We ran DFT-LDA on Se6Te4Ti5 (#164) and found that its density of states within about 0.4 eV of the Fermi level is 0.511 states/eV per atom. When Mo3RuIrPt (Amm2) (at 16 GPa) is calculated with PET-OMAD-S (machine-learned potential), the volume is 13.8 Å³ per atom. When Cu2O3S (#14) is calculated with HSE06 hybrid DFT, the computed band gap is 3.38 eV. When C3N3Nb2W4 (#156) is calculated with DFT (PBEsol), the density of states within about 0.4 eV of the Fermi level is 0.274 states/eV per atom, the shear modulus (Hill average) is 226.3 GPa, the Young's modulus (Hill average) is 564.1 GPa, the elastic constant C11 is 655.1 GPa, the elastic constant C12 is 233.9 GPa and the elastic constant C13 is 184.3 GPa. We ran r2SCAN meta-GGA on bronze-phase O2Ti (-0.5% uniaxial strain along [100]) and found that its electron effective mass is 2.10 electron masses. Experiment gives unstrained O2Ti (anatase, I41/amd) an electron mass of 1 m_e (single crystal). We ran HSE06 hybrid DFT on MoPt2S4Se2 (#187) and found that its density of states within about 0.2 eV of the Fermi level is 0.275 states/eV per atom. We ran DFT-LDA on Ba4BiO8Y (#65) (on the lattice of Ba4YSbO8) and found that its computed smallest direct gap is 2.165 eV. We ran rev-vdW-DF2 on S5Se3Sn2W2 (#156) and found that its density of states within about 0.4 eV of the Fermi level is 0.317 states/eV per atom. We ran HSE06 hybrid DFT on wolframite-type O4ScTa (-2.4% uniaxial strain along [010]) and found that its computed band gap is 5.73 eV. When C4H6N4O3S2 (#2) is calculated with HSE06+D3(BJ), the computed smallest direct gap is 4.484 eV. We ran SOGGA on MgSe6Sn5 (#12) and found that its volume is 25.2 Å³ per atom. We ran HSE06+D3 on C10H7Sb3 (P-1) and found that its volume is 16.1 Å³ per atom.